Simulation summary

Q: What does rev-vdW-DF2 give for neutral antisite selenium on the germanium sublattice (Se_Ge) in GeSb2Se4 (R3m, no. 160) (calculated in a cell of 28 atoms)?
A: The mean outward shift of the defect site's first shell of neighbours is 0.231 Å and the largest shift of a host atom is 0.261 Å.

Q: What does DFT (PBE) give for a neutral Zn vacancy in Na2ZnS2 (Ibam) (30-atom cell)?
A: The mean outward shift of the defect site's first shell of neighbours is 0.182 Å and the largest shift of a host atom is 0.758 Å.

Q: What does DFT (PBE) give for the neutral gallium vacancy (V_Ga) (4-fold site) in Ga2O3 (gallium oxide) (P-1, no. 2) (calculated in a cell of 30 atoms)?
A: The mean outward shift of the defect site's first shell of neighbours is 0.075 Å and the largest shift of a host atom is 0.162 Å.

Q: What does DFT (PBE) give for the neutral selenium vacancy (V_Se) (site 1 of 5) in MgCd4Se5 (magnesium cadmium selenide) (Cm, no. 8) (calculated in a cell of 30 atoms)?
A: The mean outward shift of the defect site's first shell of neighbours is -0.226 Å and the largest shift of a host atom is 0.712 Å.

Q: What does r2SCAN meta-GGA give for the neutral copper vacancy (V_Cu) in CuBiSeO (P4/nmm, no. 129) (calculated in a cell of 32 atoms)?
A: The mean outward shift of the defect site's first shell of neighbours is -0.024 Å and the largest shift of a host atom is 0.062 Å.

Task: estimate the DFT (PBEsol) result for a neutral C vacancy in C (Fd-3m) (54-atom cell).
Answer: mean outward shift of the defect site's first shell of neighbours 0.120 Å and largest shift of a host atom 0.120 Å

Task: estimate the DFT (PBE) result for the neutral boron vacancy (V_B) (site 3 of 7) in AlB7N8 (Cm, no. 8) (calculated in a cell of 48 atoms).
Answer: mean outward shift of the defect site's first shell of neighbours 0.189 Å and largest shift of a host atom 0.249 Å

Task: estimate the DFT (PBE) result for neutral antisite arsenic on the indium sublattice (As_In) in AlInBAs3 (P3m1, no. 156) (calculated in a cell of 24 atoms).
Answer: mean outward shift of the defect site's first shell of neighbours 0.020 Å and largest shift of a host atom 0.051 Å

Q: What does DFT (PBEsol) give for a neutral O vacancy (next to 1 Cd, 1 Mg and 2 Zn) in MgCdZnO3 (P21) (24-atom cell)?
A: The mean outward shift of the defect site's first shell of neighbours is -0.039 Å and the largest shift of a host atom is 0.729 Å.

Q: What does DFT (PBEsol) give for a neutral Ge vacancy (site 1 of 5) in Sn2Ge5Si (P3m1) (under -2.4% of biaxial strain in the (0001) plane, 32-atom cell)?
A: The mean outward shift of the defect site's first shell of neighbours is -0.593 Å and the largest shift of a host atom is 1.977 Å.

Q: What does DFT (PBEsol) give for the neutral gold vacancy (V_Au) (next to 2 Ag, 6 Au and 3 In) in intermetallic Au3AgIn (P3m1, no. 156) (calculated in a cell of 30 atoms)?
A: The mean outward shift of the defect site's first shell of neighbours is -0.144 Å and the largest shift of a host atom is 0.338 Å.

Q: What does rev-vdW-DF2 give for a neutral Ta vacancy in TaWTe4 (P-6m2) (24-atom cell)?
A: The mean outward shift of the defect site's first shell of neighbours is 0.022 Å and the largest shift of a host atom is 0.120 Å.